compound; symmetry; case; theory; remark; result
Sr2Hg4TlIn; R-3m; -; DFT (PBEsol); -; average DOS within approximately ±0.2 eV of the Fermi level 0.479 states/eV per atom
Er3TlC; Pm-3m; on the lattice of Sc3TlC; DFT (PBEsol); -; "average DOS within approximately ±0.2 eV of the Fermi level 2.804 states/eV per atom; spin polarisation near the Fermi level -80.63 %; highest spin moment of any atom 2.667 Bohr magnetons"
hexagonal MoRuSi; P-62m, no. 189; -; DFT (PBE); doubtful: the average over energy may be far from the value at the Fermi level itself, and can even change the other way; average DOS within approximately ±0.2 eV of the Fermi level 1.024 states/eV per atom
trigonal SnZr2Te6; P-3m1, no. 164; -; rev-vdW-DF2; -; average DOS within approximately ±0.2 eV of the Fermi level 0.365 states/eV per atom